Formula, Symmetry, System, Method, Result, experiment
C12F8N4S2, C2/m, at 1.5 GPa, r2SCAN+D3(BJ), cell length a 9.943 Å; cell length b 5.932 Å; lattice parameter c 10.26 Å; volumetric mass density 2.285 g/cm³; average nearest-neighbor distance ⟨d_NN⟩ 1.357 Å; shortest bond length from F to its first coordination sphere 1.300 Å, -
Ni₂AgCu₂Al₅, C2/m, -, r²SCAN, cell length a 12.10 Å; cell length b 4.039 Å; lattice parameter c 6.813 Å; volumetric mass density 5.799 g/cm³; average nearest-neighbor distance ⟨d_NN⟩ 2.446 Å; conventional unit cell angle β 123.1 °, -
Mn2Ga5, P4/mbm, -3% biaxial strain in the (001) plane, r²SCAN, cell length a 8.535 Å; lattice parameter c 2.724 Å; volumetric mass density 7.673 g/cm³; average nearest-neighbor distance ⟨d_NN⟩ 2.566 Å; shortest bond length from Mn to its first coordination sphere 2.561 Å; longest Mn–neighbour distance in the first coordination sphere 2.724 Å, "unstrained Mn2Ga5 (κ, Hg5Mn2 type, P4/mbm): a = 8.8, c = 2.69 Å"
Y₃Sc₃Zn₂N₂, R-3m, -, r²SCAN, cell length a 6.478 Å; lattice parameter c 31.75 Å; volumetric mass density 4.839 g/cm³; average nearest-neighbor distance ⟨d_NN⟩ 2.448 Å, -